Simulation summary

PBEsol on HSE06 geometries run on baddeleyite-type HfO2, substitutional Sc impurity at the Hf site complexed with a substitutional W impurity at the Hf site (Sc_Hf–W_Hf), charge +2, spin 1/2, about C1 symmetry, nucleus: Hf with 7 O at 2.03 to 2.20 Å, 2.14 Å from the atom with the most spin finished: site spin magnetisation (Voronoi-cell integration) = -0.011 electrons
r²SCAN on r²SCAN+rVV10 geometries run on α-cristobalite SiO2 (101) with silanol number αOH = 4.9 nm⁻² (single silanols), intact adsorbed BI3, coverage 0.61 per nm² finished: change in vacuum level on adsorption (after minus before) = 0.32 eV